Simulation summary

## hexagonal Hf6FeSi2 (P-62m, no. 189)
r2SCAN meta-GGA results
plasma frequency: 3.05 eV
rms Fermi velocity: 2.98 ×10⁵ m/s
resistivity times mean free path: 17.4 ×10⁻¹⁶ Ω m²
lowest plasma frequency: 2.25 eV
highest plasma frequency: 4.21 eV
resistivity times mean free path along best axis: 9.93 ×10⁻¹⁶ Ω m²

## monoclinic La3Au4Ge4 (C2/m, no. 12)
r2SCAN meta-GGA results
plasma frequency: 2.88 eV
rms Fermi velocity: 4.59 ×10⁵ m/s
resistivity times mean free path: 29.4 ×10⁻¹⁶ Ω m²
lowest plasma frequency: 2.02 eV
highest plasma frequency: 3.25 eV
resistivity times mean free path along best axis: 22.6 ×10⁻¹⁶ Ω m²

## hexagonal LiRh (P-6m2, no. 187)
r2SCAN meta-GGA results
plasma frequency: 6.55 eV
rms Fermi velocity: 6.21 ×10⁵ m/s
resistivity times mean free path: 9.02 ×10⁻¹⁶ Ω m²
lowest plasma frequency: 0.51 eV
highest plasma frequency: 8.01 eV
resistivity times mean free path along best axis: 6.02 ×10⁻¹⁶ Ω m²

## ScHf5Ru4 (P4/mmm)
r2SCAN meta-GGA results
plasma frequency: 2.38 eV
rms Fermi velocity: 3.60 ×10⁵ m/s
resistivity times mean free path: 34.7 ×10⁻¹⁶ Ω m²
lowest plasma frequency: 1.44 eV
highest plasma frequency: 2.73 eV
resistivity times mean free path along best axis: 27.3 ×10⁻¹⁶ Ω m²

## CaMg14Sb (Amm2)
r2SCAN meta-GGA results
plasma frequency: 4.13 eV
rms Fermi velocity: 6.24 ×10⁵ m/s
resistivity times mean free path: 19.6 ×10⁻¹⁶ Ω m²
lowest plasma frequency: 3.78 eV
highest plasma frequency: 4.31 eV
resistivity times mean free path along best axis: 18.1 ×10⁻¹⁶ Ω m²

## tetragonal Mg2PdIn8 (P4/mmm, no. 123)
r2SCAN meta-GGA results
plasma frequency: 6.79 eV
rms Fermi velocity: 10.8 ×10⁵ m/s
resistivity times mean free path: 12.2 ×10⁻¹⁶ Ω m²
lowest plasma frequency: 5.85 eV
highest plasma frequency: 7.21 eV
resistivity times mean free path along best axis: 11.1 ×10⁻¹⁶ Ω m²

## trigonal La2Co3 (P-3m1, no. 164)
r2SCAN+rVV10 results
plasma frequency: 3.09 eV
rms Fermi velocity: 3.53 ×10⁵ m/s
resistivity times mean free path: 20.7 ×10⁻¹⁶ Ω m²
lowest plasma frequency: 1.58 eV
highest plasma frequency: 3.62 eV
resistivity times mean free path along best axis: 15.5 ×10⁻¹⁶ Ω m²

## triclinic In5Ga7 (P1, no. 1)
r2SCAN meta-GGA results
plasma frequency: 5.85 eV
rms Fermi velocity: 9.19 ×10⁵ m/s
resistivity times mean free path: 14.1 ×10⁻¹⁶ Ω m²
lowest plasma frequency: 5.37 eV
highest plasma frequency: 6.35 eV
resistivity times mean free path along best axis: 12.5 ×10⁻¹⁶ Ω m²

## orthorhombic Mn5ON4 (Immm, no. 71)
r2SCAN meta-GGA results
plasma frequency: 4.25 eV
rms Fermi velocity: 4.56 ×10⁵ m/s
resistivity times mean free path: 13.0 ×10⁻¹⁶ Ω m²
lowest plasma frequency: 3.31 eV
highest plasma frequency: 5.53 eV
resistivity times mean free path along best axis: 8.19 ×10⁻¹⁶ Ω m²

## monoclinic La5Cu2Zn5 (C2/m, no. 12)
r2SCAN meta-GGA results
plasma frequency: 2.66 eV
rms Fermi velocity: 2.68 ×10⁵ m/s
resistivity times mean free path: 20.1 ×10⁻¹⁶ Ω m²
lowest plasma frequency: 2.25 eV
highest plasma frequency: 3.23 eV
resistivity times mean free path along best axis: 14.3 ×10⁻¹⁶ Ω m²

## Zr6VSb2 (P-62m)
r2SCAN meta-GGA results
plasma frequency: 1.62 eV
rms Fermi velocity: 1.67 ×10⁵ m/s
resistivity times mean free path: 35.0 ×10⁻¹⁶ Ω m²
lowest plasma frequency: 1.51 eV
highest plasma frequency: 1.82 eV
resistivity times mean free path along best axis: 29.5 ×10⁻¹⁶ Ω m²

## Mg4ZrPt15 (P4/mmm)
r2SCAN meta-GGA results
plasma frequency: 4.70 eV
rms Fermi velocity: 3.99 ×10⁵ m/s
resistivity times mean free path: 10.1 ×10⁻¹⁶ Ω m²
lowest plasma frequency: 3.64 eV
highest plasma frequency: 5.15 eV
resistivity times mean free path along best axis: 8.35 ×10⁻¹⁶ Ω m²